DFT results

Q: What does MS2 give for half-Heusler CoZrSb?
A: The volume is 18 Å³/atom.

Task: estimate the revTPSS result for Heusler Co2TiAl (space group Fm-3m).
Answer: volume 12 Å³/atom